Calculated properties

At the r²SCAN level, B6As5Sb (#6) (ε_biax = -3% in the (100) plane) shows a mean electron mass of 0.31 m_e.
According to LAK, copper scandium aluminum oxide (Cu2Sc3AlO8) (#166) (remark: doubtful: it includes the strain energy of another functional's geometry) has an energy of formation of -2.81 eV/atom.
According to HSE06, scandium indium selenide (ScInSe3) (#11) has a calculated smallest direct gap of 1.864 eV.
According to PBEsol, the Co-Ni-Pd compound Co2NiPd (#11) has a volume of 11.6 Å³/atom.